Calculated properties

Ba₂NbO₆Sc in Amm2 | PBEsol | frequency of the lowest Γ-point optical mode (negative values denote imaginary frequencies): 88.26 cm-1 | average electronic part of the relative permittivity: 5.166 | directionally averaged long-wavelength refractive index: 2.273
CoNi₁₆Ru in C2/m | MACE-MPA-0 (machine-learned potential) | frequency of the lowest Γ-point optical mode (negative values denote imaginary frequencies): 131.4 cm-1